Neutral hydrogen at an interstitial site (Hᵢ) in Ga₂Al₃As₄Sb [Imm2, No. 44] (30 atoms per supercell, pure elements as reference) was studied in HSE (remark: doubtful: it includes the strain energy of another functional's geometry), where its formation energy E_f equals 2.16 eV.

Within HSE, substitutional tin on the germanium site (Sn_Ge) (site 2 of 3) in calcium metagermanate wollastonite (substitution level 1/6) is found to have a cell parameter a of 7.385 Å, a lattice constant b of 7.594 Å, a lattice constant c of 8.225 Å, a ⟨dNN⟩ (dopant site, 4-fold coordination) of 1.925 Å and a relative change in volume per atom of 2.186 %.

A neutral manganese monovacancy (V_Mn) in Ti₃MnRh₂ [P4/mmm, No. 123] (24-atom supercell) was studied in GGA-PBEsol, where its D(E) averaged from about 0.4 eV below to about 0.4 eV above EF equals 0.789 states/eV per atom.

Within r²SCAN, Y substituting for Cd in Cd2SnO4 [Pbam] (1 in 8) is found to have a cell parameter a of 5.618 Å, a lattice constant b of 9.982 Å, a lattice constant c of 3.226 Å, a ⟨dNN⟩ (dopant site, 6-fold coordination) of 2.310 Å and a relative change in volume per atom of 1.894 %.

Within vdW-DF-C09, the (110) face of SrCaSi [F4̄3m, No. 216] (slab thickness = 5.2 Å) is found to have a calculated electronic band gap of 0.68 eV.

MnRh₆Cd₅ [Cmmm, No. 65] was studied in GGA-PBEsol, where its formation energy equals -0.02 eV per atom.

Within r²SCAN, Nb substituting for Sn in Cu3Sn [P63/mmc] (1 in 6) is found to have a D(E) averaged from about 0.4 eV below to about 0.4 eV above EF of 0.329 states/eV per atom.

A neutral Fe vacancy in LaFe4Al8 [I4/mmm] (26-atom cell, from the pure elements) was studied in r²SCAN, where its formation energy E_f equals 1.78 eV.

Within r²SCAN, the (100) face of HfNb₂Si₂ [P4/mbm, No. 127] (slab thickness = 3.4 Å) is found to have a mean nearest-neighbour distance of 2.610 Å, a z_max − z_min of the slab's atomic positions of 2.007 Å and a separation of the closest pair of atoms of 2.494 Å.

Within r²SCAN, the (010) face of Cu₂SiS₃ [Fdd2, No. 43] (slab thickness = 5.5 Å) is found to have a surface energy of 0.44 J/m².

An isolated sheet of ZrSe₂Cl₂ [C2/m, No. 12] (2-layer-thick film) was studied in DFT-LDA, where its ionisation energy equals 5.99 eV.

Within vdW-DF3-opt2, the (10-11) surface of HfPt2O6 [P-31m] (12.5 Å film) is found to have an ionisation energy of 6.27 eV.

RuNi₆Cu [P4/mmm, No. 123] was studied in PBEsol+DMFT, where its largest long-lived d-shell local moment in the paramagnetic state equals 0.355 μ_B and its max. instantaneous d moment equals 1.558 μ_B.

Within DFT-LDA, the (110) surface of CoAgAl [I4mm] (8.2 Å film) is found to have a D(E) averaged from about 0.2 eV below to about 0.2 eV above EF of 0.788 states/eV per atom.

La6AuAg2 [P-3m1] was studied in PET-OMAD-S (machine-learned potential), where its Voigt–Reuss–Hill shear modulus equals 5.69 GPa, its Hill-averaged Young's modulus equals 16.35 GPa, its elastic stiffness coefficient c11 equals 59.32 GPa, its elastic stiffness coefficient c12 equals 44.94 GPa, its elastic stiffness coefficient c13 equals 31.21 GPa and its elastic stiffness coefficient c33 equals 60.89 GPa.

The (100) surface of CaFeNiSi2 [I-4m2] (11.6 Å film) was studied in HSE, where its net spin moment equals 0.48 μB/atom.